[r2SCAN meta-GGA] Zr5Mn4Ir (space group P4/mmm): imaginary part of the dielectric constant due to interband transitions at 3 eV = 15, imaginary part of the dielectric constant due to interband transitions at 5 eV = 9.6